Computed values

When an Al_Si-Cl_C pair in 4H-carborundum in P63mc (4H polytype, charge 0, on the Si site with 4 C at 1.89 to 1.90 Å and the C site with 4 Si at 1.88 to 1.90 Å, atom: Si with 3 C at 1.85 Å and 3 Si at 2.48 to 2.50 Å, 2.6 Å from the defect) is calculated with HSE06 ΔSCF on r²SCAN geometries (remark: such values missed their lab check; the frozen core may make Si's shifts 10 to 20% too large), the ΔEB(Si 2p) relative to the same site in the perfect lattice is -1.23 eV and the Si 2p core-level binding energy shift relative to the average over Si sites in the perfect crystal is -1.25 eV.

We ran RPBE//rev-vdW-DF2 on Rh(cod)Cp adsorbed on Rh(211) precovered with 7.3 CO per nm² (1.78 nm² cell, cod: 1,5-cyclooctadiene) (remark: the same calculation in rev-vdW-DF2 missed its lab check on clean surfaces) and found that its formation energy (against Rh(cod)Cp(g)) is 2.03 eV and its adsorption energy penalty vs. the clean surface (positive = weaker binding) is 1.85 eV.